DFT results

According to PBE, the strontium hafnium titanium oxide Sr2HfTiO6 (No. 123) (P4/mmm-type order, 67% pairs of dissimilar atoms) has a volume per atom of 13.2 A^3/atom.